DFT results

## alpha-quartz germania, aluminum-on-germanium substitution paired with an yttrium-on-germanium substitution, charge -1, spin 1/2, about C1 symmetry, nucleus: Ge with 4 O at 1.72 to 1.75 Å, 3.09 Å from the atom with the most spin
DFT-HSE06 results
quadrupole coupling eQVzz/h of ⁷³Ge: 23.3 MHz
field-gradient asymmetry η: 0.69
net spin on the atom (in its Voronoi cell): -0.002 electrons
net p spin on the atom (in its PAW sphere): -0.001 electrons